First-principles data

Calculations on Zr substituting for Ti (site 1 of 2) in NbTi2SnS8 [C2] (1 in 8) with MACE-MPA-0 (machine-learned potential) (remark: doubtful: it includes the strain energy of another functional's geometry) yield a substitution energy E_sub of -0.62 eV.
With r²SCAN+SOC, we obtain for substitutional As on the Se site in CdHgSe2 [I-42d] (1 in 16) (remark: doubtful: it includes the strain energy of another functional's geometry) a substitution energy E_sub of 1.60 eV.
With HSE06, we obtain for Ge substituting for C (site 1 of 2) in Y2C3N6 [C2/m] (1 in 9) a substitution energy E_sub of 3.20 eV.
Calculations on Ta substituting for Zr (site 2 of 3) in Hf5Zr3C8 [P3m1] (1 in 9) with HSE06 (remark: doubtful: it includes the strain energy of another functional's geometry) yield a substitution energy E_sub of 0.50 eV.
With r²SCAN, we obtain for substitutional Ta on the In site (site 2 of 3) in Pt3In2 [P6_3/mmc] (1 in 16) a substitution energy E_sub of 0.68 eV.
Calculations on substitutional Sr on the Ba site in BaSi2 [P4_332] (1 in 16) with r²SCAN yield a substitution energy E_sub of 0.06 eV.
Calculations on substitutional Al on the Co site (6-fold site) in Hf4Co7Si6 [Im-3m] (1 in 14) with SevenNet-l3i5 (machine-learned potential) yield a substitution energy E_sub of 0.37 eV.
Calculations on Sr substituting for Nb in Nb2AlC MAX phase [P63/mmc] (1 in 16) with PET-OMAD-S (machine-learned potential) yield a substitution energy E_sub of 3.38 eV.